Simulation summary

Compound & Space group & Case & lab value & Method & Remark & Result \\
\hline
GeSiO4 & P21212 & - & - & GGA-PBEsol & - & volume per atom 8.5 Å3/atom \\
YInAlN3 & Imm2 & - & - & PET-OMat-S (machine-learned potential) & - & ΔE$_{f}$ -0.76 eV/atom \\
tetragonal Mn$_{2}$Co$_{3}$Ni$_{3}$ & P$\bar{4}$m2 & +2% axial strain along [001] at fixed cross-section & - & GGA-PBE & - & density of states within about 0.2 eV of the Fermi energy 1.418 states/eV per atom; spin polarization around the Fermi energy 2.43 %; largest on-site spin moment 2.988 Bohr magnetons; longitudinal stress in uniaxial tension (+) or compression (−) 3.579 GPa \\
orthorhombic ordered Mg$_{0.6}$Zn$_{0.4}$S & Immm & -2% uniaxial strain parallel to [010] & - & HSE06@PBE & - & computed E$_{g}$ 2.24 eV \\
rhombohedral InAlMgO$_{4}$ & R3m & strained +4.5% in shear between [11$\bar{2}$0] and [0001] & - & LDA & - & electron band mass 0.30 mₑ \\
monoclinic InSe & C2/m & - & InSe (γ (3R), R3m): highest zone-centre phonon = 225 cm⁻¹ (single crystal, A1 nonpolar mode, Raman scattering) & PBE+D3 & without LO-TO splitting & highest phonon wavenumber at q = 0 (without LO–TO splitting) 213 cm-1 \\
orthorhombic Sr$_{2}$HfTiO$_{6}$ & Amm2 & strained +3.6% in shear between [001] and [100] & - & GGA-PBE & - & average nearest-neighbour interatomic distance 2.085 Å; smallest first-neighbour distance of strontium 2.651 Å; maximum first-shell Sr–neighbour separation r$_{max}$ 3.170 Å \\
cubic Co$_{3}$NiFe$_{4}$ & Im$\bar{3}$m & -3% uniaxial strain parallel to [001] & - & GGA-PBE & - & total magnetic moment per atom 2.11 μB per atom \\